First-principles data

r2SCAN meta-GGA run on Zn₂Cu₂Ca [#139], Ga_{Zn} defect, 1 out of 10 finished: D(E) averaged from about 0.4 eV below to about 0.4 eV above E_F = 0.419 states/eV per atom
DFT (PBEsol) run on HoOH [#216] finished: formation energy per atom = -2.2 eV/atom
r2SCAN meta-GGA run on Al₂Ga₄PSb₅ [#156], Ge_{Ga} defect (site 4 of 4), 1 out of 12 (remark: doubtful) finished: maximum local spin moment = 0.041 μB
DFT (PBEsol) run on AuCr₄GeC₂ [#187] finished: cell volume per atom = 11 Å³/atom
r²SCAN+D3(BJ) run on Ga₂AlLi₃O₆ [#8] finished: cell volume per atom = 10 Å³/atom
HSE03 run on Ga₂Ba₄O [#11], Si_{Ga} defect (7-fold site), 1 out of 8 finished: D(E) averaged from about 0.4 eV below to about 0.4 eV above E_F = 0.645 states/eV per atom
DFT (PBEsol) run on Pd₉TaCd₂ [#123] finished: D(E) averaged from about 0.4 eV below to about 0.4 eV above E_F = 0.714 states/eV per atom
rev-vdW-DF2 run on TaVMo2O11 [R3m] (remark: doubtful) finished: directionally averaged hole effective mass (harmonic mean) = 2.542 m_e
r2SCAN meta-GGA run on Al₂Ga₂NP₃ [#6], Sn_{Al} defect (site 1 of 4), 1 out of 8 finished: ΔE_sub = 2.4 eV
PET-MAD-S 1.6 (machine-learned potential) run on HfZrSn2S8 [I-4m2], (100) surface, 4.2 Å film finished: surface energy γ = 0.3 J m-2
DFT (PBEsol) run on Cu₃K₂Ge₅O₁₄ [#2], neutral V_{O} defect (site 6 of 7), 48 atoms per supercell, pure elements as reference (remark: doubtful) finished: ΔE_f = 2.6 eV
LAK run on (0 1 0)-oriented InAgMgSe₃ surface [#8], d_slab = 6.4 Å finished: theoretical energy gap = 1.8 eV